Computed values

Sn2HgMn2 (space group Cmce)
functional: DFT (PBE)
ΔE_f: 0.15 eV atom⁻¹

SnHf3O8 (space group C222), at the lattice parameters of Hf3TiO8
functional: LAK
conduction-band effective mass: 0.65 mₑ

TaMo (space group Cmmm)
functional: WC
mean atomic volume: 16.5 Å³/atom

Co7ZrSi8 (space group Pmmm)
functional: MACE-MPA-0 (machine-learned potential)
remark: doubtful: it relaxed to a cell whose proportions differ from the given one's by over 8%
ΔE_f: -0.37 eV atom⁻¹

ordered MoS1.5Se0.5 (space group P3m1), under uniaxial strain of -1.5% in the [1-100] direction
functional: HSEsol
computed minimum direct energy gap: 1.976 eV

HfTi5N6 (space group C2/m)
functional: DFT (PBEsol)
density of states within about 0.4 eV of the Fermi energy: 0.397 states/eV per atom

Cu5Ni5La2 (space group Pmmm)
functional: DFT (PBE)
ΔE_f: -0.25 eV atom⁻¹

ordered Zn0.25Mg0.75 (space group P6_3/mmc)
functional: DFT (PBEsol)
density of states within about 0.2 eV of the Fermi energy: 0.350 states/eV per atom

Ni2Zr2GeSi3 (space group Pm), at the lattice parameters of Ti2Ni2GeSi3
functional: WC
computed energy gap: 0.00 eV

GaAlTl2SSe3 (space group P3m1)
functional: PBE+D3(BJ)
ΔE_f: -0.36 eV atom⁻¹

C15 LaMg2 (space group Fd-3m)
functional: DFT (PBEsol)
density of states within about 0.2 eV of the Fermi energy: 0.913 states/eV per atom

GaAgSeTe (space group Cc), biaxially strained by +2.4% in the (001) plane
functional: DFT (PBEsol)
computed minimum direct energy gap: 0.180 eV

ordered Ga0.5Al0.5N (space group P4/mmm), biaxially strained by -1.6% in the (001) plane
functional: PBE0@PBE
computed energy gap: 3.14 eV

InAuPdPt (space group Pmm2), under biaxial strain of +1% in the (001) plane, other dimensions fixed
functional: DFT (PBE)
density of states within about 0.2 eV of the Fermi energy: 0.299 states/eV per atom
⟨v_F⟩: 8.068 10⁵ m/s
strain energy per atom: 3.444 meV per atom
mean in-plane stress (negative in compression): 3.094 GPa

GeBiGaTe4, 2D slab, at the lattice parameters of GeBiSbTe4
functional: rev-vdW-DF2
remark: doubtful
work function Φ: 4.82 eV

tetragonal perovskite RuSrO3 (space group I4/mcm), under uniaxial strain of +2.4% in the [100] direction
functional: SCAN
magnetization M: 0.02 Bohr magnetons per atom
observed: unstrained RuSrO3 (orthorhombic): saturation moment per atom 0.28 μB (low temperature)